Computed values

(001)-oriented scheelite O4SrW surface (I4_1/a), 8.9 Å thick layer
functional: HSE06@PBE
electron affinity: 2.2 eV

GeSiCSn (P3m1), (11-20) surface, 3.7 Å film
functional: DFT-PBEsol
specific surface energy: 0.8 J/m^2

MoO9Re2 (Cmmm), O-site Br (Br_O) (site 3 of 4), 1-in-18 replacement
functional: DFT-PBE
remark: doubtful
substitutional energy: 5.4 eV

Al3In (I4/mmm), Sn substituting for Al (site 2 of 2), 1 in 24
functional: rev-vdW-DF2
substitutional energy: 0.4 eV

(010)-oriented Ge2N2O surface (Cmc2_1), 11.7 Å thick layer
functional: HSE06@PBE
computed minimum direct energy gap: 2.985 eV

Si4TaTi (Amm2), neutral Ti-on-Ta antisite (Ti_Ta), 30-atom simulation cell
functional: r2SCAN+D3(BJ)
DOS near EF (about ±0.4 eV): 0.348 states/eV per atom

CdS (I-4m2), Cl substituting for S, under -0.5% of biaxial strain in the (001) plane, 1 in 16
functional: DFT-PBE
substitutional energy: 0.3 eV

SSeSn (Imma)
functional: DFT-PBEsol
cell volume per atom: 25 Å³ per atom

Nb3S8Sn (Imm2), neutral Nb vacancy (V_Nb) (site 2 of 2), 24-site supercell, all Δμ = 0 relative to the elemental phases
functional: DFT-PBE
remark: doubtful: it includes the strain energy of another functional's geometry
formation energy E_f: 3.1 eV

(10-10)-oriented wurtzite HgS surface, 7.2 Å thick layer
functional: DFT-PBEsol
specific surface energy: 0.2 J/m^2

W2Mo3 (C2/m), (110) surface, 12.6 Å film
functional: MACE-MPA-0 (machine-learned potential)
specific surface energy: 3.4 J/m^2

(10-10)-oriented Al5As6Ga surface (P31m), 18.2 Å thick layer
functional: DFT-PBE
IP: 5.2 eV

rhombohedral Sb2Se3
functional: PBE+D3(BJ)
remark: doubtful: the k-points may have missed a band edge, or a crossing of bands
computed largest energy gap near the Fermi level: 0.261 eV
computed energy of the lowest unoccupied state relative to the highest occupied state: 0.261 eV
measured: Sb2Se3 (phase not stated): band gap 1.2 eV (direct, approximate value)

AlB6Mg2 (P6/mmm), neutral interstitial N atom (N_i), 36-atom simulation cell
functional: DFT-r2SCAN
DOS near EF (about ±0.4 eV): 0.133 states/eV per atom

Ge7Si (P3m1), neutral Ge vacancy (V_Ge) (site 5 of 7), 32-atom simulation cell, Ge-rich chemical potentials
functional: DFT-PBE
remark: doubtful
formation energy E_f: 2.3 eV

Hg4Te5Zn (R3m)
functional: Stillinger-Weber (force field)
cell volume per atom: 33 Å³ per atom

C6Hf5Nb (P-3m1), Nb-site Ta (Ta_Nb), 1-in-4 replacement
functional: DFT-r2SCAN
a-axis lattice constant: 3.260 Å
unit-cell parameter c: 15.98 Å
average of the 6 shortest interatomic distances from the doping site: 2.258 Å
lattice volume change on a per-atom basis: -0.064 %

(10-11)-oriented hcp Cu surface, 9.8 Å thick layer
functional: PBEsol+D3(BJ)
work function: 4.7 eV
measured: Cu (phase not stated): work function 4.59 eV (one particular crystal face)

Na3S2O (P3)
functional: DFT-PBEsol
remark: doubtful
reciprocal of the direction-averaged inverse hole effective mass: 1.811 m0

MoSn2S6 (C2/m)
functional: vdW-DF
computed energy band gap: 0.0 eV

MgO8W2Zn (P2), O-site Cl (Cl_O) (site 3 of 4), 1-in-16 replacement
functional: DFT-PBE
computed largest energy gap near the Fermi level: 2.492 eV
computed energy of the lowest unoccupied state relative to the highest occupied state: 0.512 eV

H2Ti, (111)-oriented slab, ~10 Å thick
functional: DFT-PBE
a-axis lattice constant: 3.127 Å
out-of-plane distance between the outermost atoms: 9.440 Å

Si3Sn5 (P-43m)
functional: DFT-PBEsol
E_form: 0.1 eV/atom

MgCdSe2 (P3m1), neutral H interstitial, 36-atom cell, from the pure elements
functional: DFT-PBE
formation energy E_f: 1.9 eV

MoSe4W (P-3m1), neutral Mo vacancy (V_Mo), 36-atom simulation cell
functional: DFT (LDA)
remark: doubtful
total magnetic moment per cell: 0.002 μB

chalcopyrite As2GeZn, ε_biaxial = +3%, strain plane (001)
functional: DFT-PBEsol
a-axis lattice constant: 5.829 Å
unit-cell parameter c: 10.87 Å
measured: unstrained As2GeZn (chalcopyrite, I-42d): a = 5.672, c = 11.153 Å (298 K)

Mg2MoO6Ta (R3), neutral Mg vacancy (V_Mg) (site 1 of 2), 40-atom simulation cell
functional: DFT-PBEsol
remark: not the ground state; doubtful: the moment doesn't fit the electron count, so bands are partly filled on this k-mesh
computed energy of the lowest unoccupied state relative to the highest occupied state: 0.000 eV

perovskite H3KMg, K-site Ba (Ba_K), 1-in-8 replacement
functional: DFT-PBEsol
remark: doubtful
substitutional energy: 0.0 eV

BiSSbTe2 (R3m), Sb-site Pb (Pb_Sb), 1-in-7 replacement
functional: PET-MAD-S 1.6 (machine-learned potential)
remark: doubtful: it includes the strain energy of another functional's geometry
substitutional energy: -0.8 eV

NaCd (Pmmn), (010) surface, 5.2 Å film
functional: DFT-PBEsol
mean nearest-neighbor separation: 3.082 Å
distance between the top and bottom atomic planes of the slab: 3.209 Å
shortest nearest-neighbor distance: 3.026 Å

GaIn3P4 (Cm)
functional: DFT-PBEsol
cell volume per atom: 24 Å³ per atom

(001)-oriented BIn2 surface (Pnnm), 5.7 Å thick layer
functional: PBE+D4
remark: doubtful: it includes the strain energy of another functional's geometry
specific surface energy: 0.9 J/m^2